Task: estimate the G0W0@ωB97X-D3(BJ)//ωB97X-D3(BJ) result for gaseous YCl3(thf) (name: trichloro(tetrahydrofuran)yttrium) (remark: not checked against measurements).
Answer: binding energy of occupied level 13 (counted from the highest, with levels of like energy grouped) 18.5 eV, binding energy of occupied level 14 (counted from the highest, with levels of like energy grouped) 18.6 eV, binding energy of occupied level 15 (counted from the highest, with levels of like energy grouped) 21.2 eV, binding energy of occupied level 16 (counted from the highest, with levels of like energy grouped) 21.3 eV, binding energy of occupied level 17 (counted from the highest, with levels of like energy grouped) 23.4 eV and binding energy of occupied level 18 (counted from the highest, with levels of like energy grouped) 25.4 eV

Task: estimate the DD-PBE0 result for H_i in low-density a-InGaZnO$_4$ (ρ = 4.75 g/cm³) (simulation cell of 168 atoms, sample ID 7, Fermi level at the conduction band bottom, energies vs. ½H$_2$) (remark: a learned potential made the glass; the activation energy is too high, to judge by measurements).
Answer: lowest formation energy plus long-range migration barrier (charge +1) 0.97 eV

Q: What does GGA-PBEsol give for (Ba, Nb) co-doped monoclinic Hf$_{0.5}$Zr$_{0.5}$O$_2$ (P21/c) with 6.25% Ba and 12.5% Nb on the cation sites (fully relaxed, single Hf$_{13}$Zr$_{13}$Nb$_4$Ba$_2$O$_{64}$ SQS) (remark: not checked against measurements)?
A: The mean optical permittivity is 5.34.

Task: estimate the transition-state theory with Eckart tunneling on PW6B95-D3(BJ)//ωB97X-D3(BJ) result for the gas-phase protolysis GeCl4 + (CH3)2NNH2 → GeCl3NHN(CH3)2 + HCl (remark: the same calculation in ωB97M-V missed its lab check on rates).
Answer: log10 of the rate constant in cm³ molecule⁻¹ s⁻¹ (100 °C, high-pressure limit) -23.9, log10 of the rate constant in cm³ molecule⁻¹ s⁻¹ (200 °C, high-pressure limit) -22.1, log10 of the rate constant in cm³ molecule⁻¹ s⁻¹ (300 °C, high-pressure limit) -20.8 and log10 of the rate constant in cm³ molecule⁻¹ s⁻¹ (400 °C, high-pressure limit) -20.0

Task: estimate the GGA-PBEsol result for Li-Ti co-doped h-BN-like AlN (8.33% Li, 16.7% Ti of cation sites), constrained to be planar (fully relaxed, single Al$_{36}$Ti$_8$Li$_4$N$_{48}$ SQS) (remark: not checked against measurements).
Answer: energy relative to the wurtzite phase 42.5 meV per formula unit

Task: estimate the harmonic transition-state theory on r2SCAN+rVV10//rev-vdW-DF2 result for the reaction N2H4* → 2 NH2* on Ru(0001) precovered with 1.3 cod per nm² (1.59 nm² cell, cod: 1,5-cyclooctadiene) (remark: the same calculation in rev-vdW-DF2 missed its lab check on clean surfaces' barriers; any barrier to entering the layer is left out).
Answer: log10 of the reaction probability per collision from the gas (300 °C, if the layer doesn't block it) 0.0

Task: estimate the r2SCAN on r2SCAN+rVV10 geometries result for a surface Ge atom (bonded to 3 Ge, and to Si of the adsorbate; level with the adsorbate-free surface's top heavy atom) beside the adsorbed product of the step Ge-H* + Si2Cl6 → Ge-Si(SiCl3)Cl2* + HCl (SiCl3 = trichlorosilyl) on Ge(100)-(2×1), with one H on each dimer atom (coverage 0.78 per nm²) (remark: the product may have lower forms).
Answer: Bader charge of Ge (ground state) -0.09 e and Bader charge of Ge (with the core hole, counting its charge) -0.56 e

Task: estimate the r2SCAN on HSE06 geometries result for Hf on Al's site next to a vacancy of O in α-Al2O3 (R-3c) (charge 0, spin 1/2, about C1 symmetry, nucleus: Al with 5 O at 1.81 to 2.02 Å, 2.69 Å from the atom with the most spin) (remark: the isotropic part lacks core polarization).
Answer: isotropic ²⁷Al hyperfine coupling a 208 MHz and axial ²⁷Al hyperfine coupling b (A∥ = a + 2b) 15.8 MHz